DFT results

formula, space group, case, theory, remark, Te 3d core-electron binding energy shift (ΔCEBE) relative to the pristine lattice [eV]
zinc-blende cadmium telluride, F-43m, "F_Te, charge +1, atom: Te with 4 Cd at 2.76 to 2.87 Å, 5.4 Å from the defect", PBEsol ΔSCF on r2SCAN geometries, "such values missed their lab check, which had only other elements", 0.34